First-principles data

Calculations on SrZrO3 (space group Cmcm, orthorhombic) with revM11 yield a calculated E_g^dir of 10.85 eV.

With PBEsol+DMFT, we obtain for CoNi4Ag3 (space group P4mm, tetragonal) a maximum dynamically screened moment of a d shell in the paramagnetic state of 1.562 μB and a maximum equal-time d-shell moment of 1.831 μB.

Calculations on Mn2Ru4SiGe (space group P4/mmm, tetragonal) with GGA-PBEsol yield a transverse acoustic velocity v_T in polycrystalline form of 3.595 km/s and a Debye characteristic temperature from elastic data of 511.0 K.

With r²SCAN, we obtain for HfSiO4 (space group I41/amd) (+1.5% uniaxial strain along [110]) (remark: doubtful) an electron effective mass of 1.73 m₀.

Calculations on LiLa2FeO6 (space group R-3, rhombohedral) (-2% biaxial strain in the (11-20) plane) with GGA-PBEsol (remark: not the ground state; doubtful) yield an electron effective mass of 1.07 m₀.

With r²SCAN, we obtain for VFeCoAg (space group Pmmm, orthorhombic) (remark: doubtful: it relaxed to a cell whose proportions differ from the given one's by over 8%) a heat of formation of 0.3 eV per atom.

With BEEF-vdW, we obtain for Zr4CoNiGe2Si2 (space group Cm, monoclinic) a density of states within about 0.2 eV of the Fermi energy of 0.582 states/eV per atom.

With r²SCAN, we obtain for Pd7Ni2Sn2Sb (space group P-3m1, trigonal) (at 8 GPa) an a-axis length of 4.374 Å, a c lattice constant of 10.76 Å, a calculated density of 11.38 g/cm³, an average nearest-neighbour interatomic distance of 2.648 Å, a smallest first-neighbour distance of tin of 2.662 Å and a d_max from Sn to its first coordination shell of 3.144 Å.

Calculations on CaLuSi2 (space group Amm2, orthorhombic) with GGA-PBEsol yield a lowest optical-branch frequency at the BZ center (negative for an imaginary mode) of 138.6 1/cm.

Calculations on LiMgSc8Ag2Zn4 (space group P2/m) with WC yield a density of states within about 0.4 eV of the Fermi energy of 0.991 states/eV per atom.

With optB88-vdW, we obtain for BaSr4Sc (space group Amm2) a density of states within about 0.2 eV of the Fermi energy of 1.912 states/eV per atom.

Calculations on PtAg3Cu4 (space group Pmm2, orthorhombic) with GGA-PBEsol yield a heat of formation of 0.0 eV per atom.

With r²SCAN, we obtain for FeB2 (space group Pmmn, orthorhombic) a density of states within about 0.2 eV of the Fermi energy of 0.254 states/eV per atom.

With GFN1-xTB (tight binding), we obtain for Pd6Se (space group R-3m, rhombohedral) (-1% uniaxial strain along [1-100]) an atomic volume of 16 A^3/atom.

Calculations on Hf5MoC4N2 (space group C2/m, monoclinic) with GGA-PBEsol yield a heat of formation of -1.2 eV per atom.

With r²SCAN, we obtain for WMoIr2Co4 (space group Amm2, orthorhombic) a density of states within about 0.2 eV of the Fermi energy of 0.487 states/eV per atom, a spin polarization around the Fermi energy of 15.18 %, a Hill shear modulus of 148.7 GPa, a Young's modulus E in the Hill approximation of 378.6 GPa, a maximum local spin moment of 1.275 μB and a ν_H of 0.273.

Calculations on Ni2CuPb (space group Pmmn, orthorhombic) with r²SCAN yield a calculated density of 11.66 g/cm³, an average nearest-neighbour interatomic distance of 2.546 Å, an a-axis length of 4.321 Å, a lattice parameter b of 5.485 Å, a c lattice constant of 4.665 Å and an average Pb-site bond length (12 nearest neighbors) of 2.723 Å.

Calculations on C6Cl4O2 (space group P21/c) (at 3 GPa) with DFT-LDA yield a hole effective mass (harmonic mean over directions) of 1.607 m₀.

With PET-OMat-S (machine-learned potential), we obtain for HfSb (space group Cmcm, orthorhombic) an atomic volume of 23 A^3/atom.

With GGA-PBEsol, we obtain for Zn2InPN4 (space group I-4, tetragonal) an atomic volume of 11 A^3/atom.

Calculations on LaPdGaSi (space group Cmcm) with GGA-PBEsol yield a calculated density of 7.109 g/cm³, an average nearest-neighbour interatomic distance of 2.649 Å, an a-axis length of 4.319 Å, a lattice parameter b of 17.25 Å, a c lattice constant of 4.304 Å and an average Pd-site bond length (5 nearest neighbors) of 2.454 Å.

Calculations on Ga2Al2NAs3 (space group P3m1, trigonal) with HISS yield a calculated E_g^dir of 0.266 eV.

Calculations on Na6CdSn2 (space group C2/m, monoclinic) (-3% biaxial strain in the (100) plane, other dimensions held) with AM05 yield a density of states within about 0.2 eV of the Fermi energy of 0.168 states/eV per atom.

With r²SCAN, we obtain for Co2B (space group I4/mcm, tetragonal) (at 2.5 GPa) a relative volume variation of -0.883 %.

Calculations on Li2Lu2Pd2SiGe (space group R3m, rhombohedral) with HSE yield a heat of formation of -0.8 eV per atom.

Calculations on Ru3PtPdNi7 (space group Fmmm, orthorhombic) with PET-OMat-S (machine-learned potential) yield an atomic volume of 12 A^3/atom.

Calculations on VIr2Zn (space group P4/mmm) with vdW-DF-cx yield a heat of formation of -0.4 eV per atom.

Calculations on Hf3V2C3N2 (space group I4/mmm, tetragonal) with HSE yield a density of states within about 0.2 eV of the Fermi energy of 0.343 states/eV per atom.

With LDA (VWN), we obtain for Sr2NbIrO6 (space group Fm-3m, cubic) a calculated band-gap energy of 1.5 eV.

With GFN1-xTB (tight binding), we obtain for Cu2MgCl4 (space group Aem2, orthorhombic) (at 1.5 GPa) an electron effective mass of 0.68 m₀.

Calculations on Ag3O2 (space group R-3m, rhombohedral) with r2SCAN-L yield a density of states within about 0.2 eV of the Fermi energy of 0.847 states/eV per atom.

Calculations on IrRhPb4 (space group P4/mmm, tetragonal) with HSE yield a density of states within about 0.2 eV of the Fermi energy of 0.337 states/eV per atom.